Simulation summary

| formula | case | theory | remark | result |
|---|---|---|---|---|
| the reaction CHC(O)CHC(CH)O* → CHC(O)CC(CH)O* + H* on Ir(100) | - | rev-vdW-DF2 | not checked against measurements | energy of reaction with all species adsorbed separately -0.39 eV |
| hydroxylated monoclinic HfO2(-111), with 2.3 terminal OH, 2.3 bridging OH and 2.3 H2O per nm² | reaction O-H* + TiCl4 → O-TiCl3* + HCl (first ligand exchange), 1.31 nm² cell | RPBE//r²SCAN+rVV10 | not checked against measurements; other bonds change too | overall reaction energy ΔE (isolated reactants → isolated products) 0.13 eV; E(adsorbed products before desorption) − E(separated reactants) 0.26 eV; energy cost of releasing the product molecule from the surface into the gas phase -0.13 eV |
| amorphous SiBCN with 8% H (modelled as Si28B24N54C8H10) | reaction B-C + HBr → B-Br + H-C of one molecule with one B-C bond, at one 1.55 Å bond picked as typical, with the attacked B bonded to 2 N and 1 C, and the leaving C to 2 B and 2 Si at angles of 99°, 111° and 118° to the bond | rev-vdW-DF2 on r²SCAN+rVV10 geometries | the same calculation in r2SCAN+rVV10 missed its lab check on reaction energies; the glass is a bond-switching model; this glass's gap and easiest reactions may be those of defects; the molecule splits at another bond first | ΔrE relative to the infinitely separated molecule and glass, negative if exoergic 0.86 eV |
| reaction Al(CH3CH(CH2)CH3)Cl* → Al(CH3CH(CH2)CH3)* + Cl* on Al/Cu-terminated θ-CuAl2(101) | - | rev-vdW-DF2 | this method puts whole depositions too far uphill | energy of reaction with all species adsorbed separately 0.02 eV |
| the reaction Si3H8* → SiH3SiH2SiH2* + H* on Ni/Si-terminated NiSi(111) precovered with 1.7 CH2CHCH2 per nm² | 1.16 nm² cell | rev-vdW-DF2 | not checked against measurements | energy of reaction with all species adsorbed separately -1.23 eV |
| CH3C(CH2)NH2* → CH2C(CH2)NH2* + H* step on a η2-CuAl(001) slab with Al/Cu termination, Miller indices referred to axes b < c < a | - | optB88-vdW//rev-vdW-DF2 | not checked against measurements | energy of reaction with all species adsorbed separately 0.26 eV |
| silicon-rich hydrogenated amorphous silicon nitride (SiN:H) with 13% H (modelled as Si52N56H16) | reaction Si-Si + NH3 → Si-NH2 + H-Si of one molecule with one Si-Si bond, at one 2.36 Å bond picked as typical, with the attacked Si bonded to 1 H, 2 N and 1 Si, and the leaving Si to 3 N and 1 Si at angles of 104°, 107° and 116° to the bond | r²SCAN on r²SCAN+rVV10 geometries | the same calculation in r2SCAN+rVV10 missed its lab check on reaction energies; the glass is a bond-switching model | ΔrE relative to the infinitely separated molecule and glass, negative if exoergic 0.77 eV |
| PSG with a 1:8 P:Si atomic ratio (modeled as Si32P4O74) | reaction P-O + CH3OH → P-OCH3 + H-O of one molecule with one P-O bond, at one 1.58 Å bond of the attacked PO4 unit, selected for low transition-state energy, the leaving O bridging 1 P and 1 Si at an angle of 137° | r²SCAN+rVV10 | this method missed its lab check on reaction energies; the glass is a bond-switching model | ΔrE relative to the infinitely separated molecule and glass, negative if exoergic -0.37 eV |
| AlClF(ads) → AlCl(ads) + F(ads) on RuAl(110) with mixed Al/Ru termination | - | rev-vdW-DF2 | this method puts whole depositions too far uphill | energy of reaction with all species adsorbed separately 0.57 eV |
| (101) face of α-cristobalite (SiO2) bearing 4.9 single silanols (≡Si–OH) per square nanometre | reaction Zn-O-H* + TiCl4 → Zn-O-TiCl3* + HCl (next cycle's ligand exchange; following O-H* + ZnMe2 → O-ZnMe* + CH4 and then O-ZnMe* + H2O → O-Zn(OH)* + CH4; the grafted Zn is bonded to one O and one OH of the surface), simulation box cross-sectional area: 1.63 nm2 | r²SCAN+rVV10 | not checked against measurements | final-state energy with the by-product desorbed, referenced to the isolated reactants (best site found) -0.64 eV |
| surface reaction Ti(CH3)Cl3(ads) + AlCl2(ads) → Ti(CH3)Cl2(ads) + AlCl3(ads) on Al-terminated Al3Ti(110) | - | RPBE//rev-vdW-DF2 | this method puts whole depositions too far uphill | energy of reaction with all species adsorbed separately 0.09 eV |
| the reaction Zr(CH3O)(MeCp)2(CH3)* + H* → Zr(CH3O)(MeCp)(CH3)* + MeCpH* on Si-terminated ZrSi2(021) (axes c < a < b) | MeCpH: 1-methylcyclopentadiene | optB88-vdW//rev-vdW-DF2 | this method puts whole depositions too far uphill | energy of reaction with all species adsorbed separately -0.44 eV |
| clean anatase TiO2(101) surface | reaction SiH3* → SiH2* + H* (further dissociation; following SiH3(NiPr2) → SiH3* + NiPr2*; the grafted Si is bonded to one O of the surface), slab model with a 1.16 nm² lateral cell | HSE06-D3(BJ)//r²SCAN+rVV10 | not checked against measurements | ΔE_rxn 0.93 eV; ΔEr (product at best site found) 0.00 eV |
| (01-12) surface of α-AlF3 at its pentacoordinate site | ligand transfer F* + GaCl3 → Cl* + GaFCl2, which hands Cl to a top Al atom (originally bonded to 5 F), periodic surface cell, 1.92 nm² in area | r²SCAN+rVV10 | not checked against measurements; the ligand ends on another atom | reaction energy from the deepest bound state found to the separated products 2.82 eV |
| clean Si(001)-(2×1) apart from the reaction site | reaction I* + H* → HI(g) (recombinative desorption) at facing atoms of two dimer rows (Ge-I and Ge-H), slab model with a 2.36 nm² lateral cell | RPBE//r²SCAN+rVV10 | not checked against measurements; a state with two lone dangling bonds may have a lower, spin-polarized form | ΔE_rxn (separated products) 1.20 eV |
| dissociation of adsorbed Co(CH3CH(CH3)NC(CH2)NCH(CH3)CH3) into adsorbed Co and adsorbed CH3CH(CH3)NC(CH2)NCH(CH3)CH3 on Co/Si-terminated CoSi2(110) | - | r²SCAN+rVV10//rev-vdW-DF2 | this method puts whole depositions too far uphill | energy of reaction with all species adsorbed separately -0.56 eV |